Simulation summary

formula & space group & case & functional & remark & result & observed \\
\hline
Ge$_3$Sn$_3$N$_8$ & R$\bar{3}$m & - & DFT-PBEsol & - & average electron effective mass 0.14 m0 & - \\
TaSi5C6 & P3m1 & - & PET-OMat-S (machine-learned potential) & - & E$_f$ -0.13 eV per atom & - \\
HfZr$_4$O$_{10}$ & I4/m & - & SevenNet-l3i5 (machine-learned potential) & - & volume per atom 11.3 Å^3/atom & - \\
AlCu2InO4 & P-3m1 & -2.4% biaxial strain in the (0001) plane & DFT-HSE06 & - & calculated energy gap 2.09 eV & - \\
GaAl$_2$P$_2$Sb & P3m1 & - & DFT-PBE & - & E$_f$ -0.36 eV per atom & - \\
LaBiAl2O6 & P42/mcm & - & DFT-r2SCAN & - & volume per atom 10.8 Å^3/atom & - \\
Mo₄SSeTe₆ & #156 & under biaxial strain of +1.6% in the (0001) plane & r²SCAN+rVV10 & - & volume per atom 24.5 Å^3/atom & - \\
Sr$_2$BiNbO$_6$ & Pmm2 & - & MACE-MPA-0 (machine-learned potential) & - & lowest optical-branch frequency at the BZ center (negative for an imaginary mode) -69.48 cm^-1 & - \\
Sn3N4 & P31c & - & DFT-PBEsol & - & lowest optical-branch frequency at the BZ center (negative for an imaginary mode) 56.83 cm^-1 & - \\
VAl & P$\bar{6}$m2 & +1.5% biaxial strain in the (0001) plane & PET-OMat-S (machine-learned potential) & without LO-TO splitting & top zone-centre optical mode 371 cm^-1 & - \\
B$_4$P$_2$AsSb & Pmm2 & +1% uniaxial strain along [001] & DFT-PBEsol & - & lowest optical-branch frequency at the BZ center (negative for an imaginary mode) 132.9 cm^-1 & - \\
cubic CsI & - & - & DFT-PBEsol & - & ε(0) 7.7 & static permittivity = 6.31 (298 K, at 1.6 kHz) \\